{"compound": "α-cristobalite SiO2(101) slab bearing 4.9 single silanols (≡Si-OH) per square nanometer of surface", "system": "band of the Mo-O stretch of O bonded to Mo and Si (mixed with the Si-O stretch of O bonded to Mo and Si; one mode per cell) at the reacting site before the step O-MoCl4* + NH3 → O-MoCl3(NH2)* + HCl (earlier: MoCl5 binds at O-H and loses Cl as HCl), lateral cell size 1.6 nm²", "method": "r²SCAN+rVV10", "remark": "not checked against measurements", "infrared intensity per cell for polarization perpendicular to the surface [km/mol]": 370}
{"compound": "amorphous InGaZnO4 of low density (4.75 g/cm³)", "system": "O atom (bonded to 2 In and 1 Zn; 3.20 Å from the defect) at an O vacancy holding one H (charge -1; as H on metal; the missing O was bonded to 2 In and 1 Ga; nearest metals Ga at 1.9 Å, In at 2.0 Å, In at 3.1 Å, Zn at 3.1 Å and In at 3.8 Å)", "method": "r²SCAN", "remark": "not checked against measurements; a learned potential made the glass; it may ionize in a larger cell; metals trap two of the electrons, and in HSE06 such forms are almost never as stable as charge +1; without the cell's charged background, about 0.2 eV higher per unit of positive charge; with the core hole its sign may differ", "initial-state oxygen 1s core-electron binding energy minus its mean value in the film without defects [eV]": -0.13, "initial-state oxygen 1s core-electron binding energy minus that of the same atom without the defect [eV]": 0.25}